Computed values

Hf substituting for Pu in PuRu2Si2 (space group I4/mmm) (1 in 5) was studied in PBEsol, where its N(E) within ~0.4 eV of E_F equals 1.472 states/eV per atom, its spin polarization near the Fermi level equals 63.23 %, its total magnetic moment per cell equals 19.94 Bohr magnetons and its maximum spin magnetic moment on a single atom equals 4.775 Bohr magnetons.
Within optB86b-vdW, Nb4N5 (space group No. 87) is found to have a N(E) within ~0.4 eV of E_F of 0.248 states/eV per atom.
Within HSE06, an In2Ga3As3Sb2(010) slab (space group No. 8) (d_slab = 6.4 Å) is found to have an EA of 4.4 eV.
Within HSE06, Ga(In)^× in InGaPSb (space group No. 24) (32 atoms per supercell) is found to have a calculated largest E_g near the Fermi energy of 0.956 eV and a calculated gap between the highest occupied and lowest unoccupied levels of 0.956 eV.
a Pd2Al(001) slab (space group No. 62) (d_slab = 15.6 Å) was studied in r2SCAN+rVV10, where its specific surface energy equals 2.1 J/m2.
Within MACE-MPA-0 (machine-learned potential), Mn3FeCoPd2Ni (space group C2/m) is found to have a G_VRH of 44.42 GPa, a Young's modulus E in the Hill approximation of 122.3 GPa, a largest normal-mode wavenumber at the simulation cell's Brillouin-zone center of 278.7 cm⁻¹, a Poisson's ratio (Voigt–Reuss–Hill average) of 0.377, a longitudinal wave velocity of the polycrystalline aggregate of 5.181 km/s and a shear sound speed (polycrystalline) of 2.305 km/s.
Ca(Sr) in SrMg5 (space group No. 191) (1 out of 12) was studied in MACE-MPA-0 (machine-learned potential), where its energy of substitution equals 0.2 eV.
Within r²SCAN, V(O)^× (site 5 of 10) in hilgardite-1A (Ca2H2B5O10Cl) (40 atoms per supercell) is found to have a mean outward NN displacement Δr around the defect of -0.230 Å and a largest displacement magnitude among host-lattice atoms of 0.427 Å.